Ge₃HfO₈ (C2/m, No. 12) by DFT (r2SCAN) → mean distance between the hafnium site and the 6 closest atoms 2.048 angstrom